Compound	Case	Theory	Remark	Result
product complex of the gas-phase ligand exchange BCl3 + Al(N(CH3)2)3 → BCl2N(CH3)2 + Al(N(CH3)2)2Cl	total electron spin 0	ωB97X-D3(BJ)	-	S − S(separated reactants) at 298 K and 1 bar -215.9 J/(mol K); r(B–N) for the extra bond linking the two reactants 1.61 angstrom; bond order (Mayer) of the additional B···N bonding interaction between the reactants 0.84; net Hirshfeld charge on the first reactant moiety -0.37 e
exit-channel complex of the gas-phase NiCl$_2$ + AlH$_3$ → NiHCl + AlH$_2$Cl ligand exchange	spin triplet	ωB97X-D3(BJ)	-	S − S(separated reactants) at 298 K and 1 bar -132.0 J/(mol K); r(Ni–Al) for the extra bond linking the two reactants 2.45 angstrom; bond order (Mayer) of the additional Ni···Al bonding interaction between the reactants 0.24; r(Ni–H) for the extra bond linking the two reactants 1.75 angstrom; bond order (Mayer) of the additional Ni···H bonding interaction between the reactants 0.38; r(Cl–Al) for the extra bond linking the two reactants 2.21 angstrom
ScCl$_3$·HN(CH$_3$)$_2$ adduct preceding gas-phase protolysis to Sc(N(CH$_3$)$_2$)Cl$_2$ and HCl	total electron spin 0	ωB97X-D3(BJ)	-	S − S(separated reactants) at 298 K and 1 bar -159.6 J/(mol K); net Hirshfeld charge on the first reactant moiety -0.34 e
encounter complex for gas-phase conversion of MoO$_2$Br$_2$ and Al(C$_2$H$_5$)$_3$ into MoO$_2$(C$_2$H$_5$)Br and Al(C$_2$H$_5$)$_2$Br by ligand exchange	total electron spin 0	ωB97X-D3(BJ)	-	S − S(separated reactants) at 298 K and 1 bar -179.4 J/(mol K); r(O–Al) for the extra bond linking the two reactants 2.05 angstrom; bond order (Mayer) of the additional O···Al bonding interaction between the reactants 0.31; net Hirshfeld charge on the first reactant moiety 0.23 e
pre-reactive complex of the abstraction TaBr$_5$ + CH$_3$ → TaBr$_4$ + CH$_3$Br in the gas phase	calculated as a doublet	ωB97X-D3(BJ)	-	S − S(separated reactants) at 298 K and 1 bar -118.1 J/(mol K); r(Ta–C) for the extra bond linking the two reactants 2.83 angstrom; bond order (Mayer) of the additional Ta···C bonding interaction between the reactants 0.41; net Hirshfeld charge on the first reactant moiety -0.11 e; summed atomic spin populations Σρ_spin of the reactant 1 fragment 0.24
reactant complex of the gas-phase reaction HfCpCl3 + B(OH)(OSiH3)2 → Hf(OB(OSiH3)2)Cl3 + CpH	singlet; second reactant: a molecular model of boron's hydroxyl; surface modeled: silica	ωB97X-D3(BJ)	-	S − S(separated reactants) at 298 K and 1 bar -199.7 J/(mol K); net Hirshfeld charge on the first reactant moiety -0.07 e
pre-reactive complex of the abstraction MoO$_2$F$_2$ + CH$_3$ → MoO$_2$F + CH$_3$F in the gas phase	calculated as a doublet	ωB97X-D3(BJ)	-	S − S(separated reactants) at 298 K and 1 bar -120.2 J/(mol K); r(Mo–C) for the extra bond linking the two reactants 2.83 angstrom; bond order (Mayer) of the additional Mo···C bonding interaction between the reactants 0.33; net Hirshfeld charge on the first reactant moiety -0.11 e; summed atomic spin populations Σρ_spin of the reactant 1 fragment 0.17
reactant complex of the gas-phase oxidative addition Rh(C2H4)Cp + NH3 → RhH(C2H4)(NH2)Cp	total electron spin 0	ωB97X-D3(BJ)	-	S − S(separated reactants) at 298 K and 1 bar -148.1 J/(mol K); net Hirshfeld charge on the first reactant moiety -0.22 e
the product complex of the gas-phase ligand exchange WOF4 + Al(CH3)3 → WO(CH3)F3 + Al(CH3)2F	singlet	ωB97X-D3(BJ) (ωB97X-V for some structures)	-	S − S(separated reactants) at 298 K and 1 bar -172.6 J/(mol K)
TaCl$_5$·HN(CH$_3$)$_2$ adduct preceding gas-phase protolysis to Ta(N(CH$_3$)$_2$)Cl$_4$ and HCl	total electron spin 0	ωB97X-D3(BJ)	-	S − S(separated reactants) at 298 K and 1 bar -176.7 J/(mol K); net Hirshfeld charge on the first reactant moiety -0.23 e
encounter complex for gas-phase conversion of CrO$_2$Cl$_2$ and AlH$_3$ into CrH(O)$_2$Cl and AlH$_2$Cl by ligand exchange	total electron spin 0	ωB97X-D3(BJ)	-	S − S(separated reactants) at 298 K and 1 bar -121.1 J/(mol K); r(O–Al) for the extra bond linking the two reactants 2.06 angstrom; bond order (Mayer) of the additional O···Al bonding interaction between the reactants 0.33; net Hirshfeld charge on the first reactant moiety 0.20 e
product complex for the gas-phase silylation reaction InF$_3$ + Si$_2$H$_6$ → In(SiH$_3$)F$_2$ + SiH$_3$F	total electron spin 0	ωB97X-D3(BJ)	-	S − S(separated reactants) at 298 K and 1 bar -127.4 J/(mol K); net Hirshfeld charge on the first reactant moiety -0.27 e
encounter complex for gas-phase conversion of IrF$_6$ and Al(CH$_3$)$_3$ into Ir(CH$_3$)F$_5$ and Al(CH$_3$)$_2$F by ligand exchange	quartet spin state	ωB97X-D3(BJ)	-	S − S(separated reactants) at 298 K and 1 bar -114.8 J/(mol K); net Hirshfeld charge on the first reactant moiety -0.42 e; summed atomic spin populations Σρ_spin of the reactant 1 fragment 2.01
the reactant complex of the gas-phase ligand exchange TaF5 + SiH2I2 → TaF4I + SiH2FI	singlet	ωB97X-D3(BJ)	-	S − S(separated reactants) at 298 K and 1 bar -154.0 J/(mol K); net Hirshfeld charge on the first reactant moiety -0.24 e
exit-channel complex of the gas-phase Ta(CH$_3$)$_3$Cl$_2$ + BH$_3$ → TaH(CH$_3$)$_2$Cl$_2$ + BH$_2$CH$_3$ ligand exchange	total electron spin 0	ωB97X-D3(BJ)	-	S − S(separated reactants) at 298 K and 1 bar -167.1 J/(mol K); r(Ta–B) for the extra bond linking the two reactants 2.26 angstrom; bond order (Mayer) of the additional Ta···B bonding interaction between the reactants 0.64; tantalum–hydrogen interatomic distance (shorter additional reactant–reactant bond) 2.00 angstrom; Mayer BO (Ta-H, shorter additional reactant–reactant bond) 0.35; length of the longer additional bond between the reactants (Ta-H) 2.08 angstrom
MoCl$_4$·(CH$_3$)$_3$CNH$_2$ adduct preceding gas-phase protolysis to Mo((CH$_3$)$_3$CNH)Cl$_3$ and HCl	spin triplet	ωB97X-D3(BJ)	-	S − S(separated reactants) at 298 K and 1 bar -168.9 J/(mol K); net Hirshfeld charge on the first reactant moiety -0.20 e; summed atomic spin populations Σρ_spin of the reactant 1 fragment 1.96
pre-reaction complex of the gas-phase oxidative addition IrH(CO)$_3$ + NH$_3$ → IrH$_2$(NH$_2$)(CO)$_3$	total electron spin 0	ωB97X-D3(BJ)	-	S − S(separated reactants) at 298 K and 1 bar -137.6 J/(mol K); net Hirshfeld charge on the first reactant moiety -0.24 e
pre-reaction complex of the gas-phase oxidative addition RhCl(CO) + CH$_4$ → RhH(CH$_3$)Cl(CO)	spin triplet	ωB97X-D3(BJ)	a structure keeps a stray imaginary mode	S − S(separated reactants) at 298 K and 1 bar -81.9 J/(mol K); net Hirshfeld charge on the first reactant moiety -0.04 e; summed atomic spin populations Σρ_spin of the reactant 1 fragment 1.95
encounter complex for gas-phase conversion of AlF$_3$ and SiCl$_4$ into AlClF$_2$ and SiCl$_3$F by ligand exchange	total electron spin 0	ωB97X-D3(BJ)	-	S − S(separated reactants) at 298 K and 1 bar -131.4 J/(mol K); net Hirshfeld charge on the first reactant moiety -0.31 e
reaction intermediate of TaI$_5$ + AlH(CH$_3$)$_2$ → TaHI$_4$ + Al(CH$_3$)$_2$I (ligand exchange, gas phase)	singlet spin state, old bonds retained alongside the new	ωB97X-D3(BJ)	-	S − S(separated reactants) at 298 K and 1 bar -181.4 J/(mol K); r(Ta–Al) for the extra bond linking the two reactants 3.17 angstrom; bond order (Mayer) of the additional Ta···Al bonding interaction between the reactants 0.19; net Hirshfeld charge on the first reactant moiety 0.09 e
reactant-complex minimum on the gas-phase potential energy surface for HfI$_4$ + Si(OH)(NH$_2$)$_3$ → Hf(OSi(NH$_2$)$_3$)I3 + HI	singlet; second reactant: a molecular model of a silanol on nitride; surface modeled: silicon nitride	ωB97X-D3(BJ)	-	S − S(separated reactants) at 298 K and 1 bar -177.9 J/(mol K); r(Hf–N) for the extra bond linking the two reactants 2.36 angstrom; bond order (Mayer) of the additional Hf···N bonding interaction between the reactants 0.48; net Hirshfeld charge on the first reactant moiety -0.41 e
intermediate in the addition reaction WO$_2$Cl$_2$ + HCHO → W(HCOO)(OH)Cl$_2$ in the gas phase	singlet, whose only reacting bonds are the old H-C and the new C-O	ωB97X-D3(BJ)	-	S − S(separated reactants) at 298 K and 1 bar -173.2 J/(mol K); r(W–O) for the extra bond linking the two reactants 1.93 angstrom; bond order (Mayer) of the additional W···O bonding interaction between the reactants 1.03; net Hirshfeld charge on the first reactant moiety 0.05 e
encounter complex for gas-phase conversion of NbBr$_5$ and AlI$_3$ into NbBr$_4$I and AlBrI$_2$ by ligand exchange	total electron spin 0	ωB97X-D3(BJ)	-	S − S(separated reactants) at 298 K and 1 bar -170.7 J/(mol K); net Hirshfeld charge on the first reactant moiety 0.34 e
complex between the products MoBr$_3$ and HBr of the gas-phase MoBr$_4$ + H abstraction reaction	quartet spin state	ωB97X-D3(BJ)	-	S − S(separated reactants) at 298 K and 1 bar -62.6 J/(mol K); net Hirshfeld charge on the first reactant moiety -0.13 e; summed atomic spin populations Σρ_spin of the reactant 1 fragment 2.99